{"compound": "Mg on Zr's site in amorphous Zr41Si11N48", "system": "mean over sites", "method": "RPBE on r2SCAN geometries", "remark": "not checked against measurements; a learned potential made the glass; sites were chosen for an easy hop of the host's atom", "migration barrier into a neighboring Zr vacancy [eV]": 0.91}
{"compound": "Au_Zr substitutional defect in amorphous ZrB2", "system": "site average", "method": "RPBE on r2SCAN geometries", "remark": "not checked against measurements; a learned potential made the glass; some hops end in hardly any well; only 2 sites gave a value; sites were chosen for an easy hop of the host's atom", "migration barrier into a neighboring Zr vacancy [eV]": 0.63}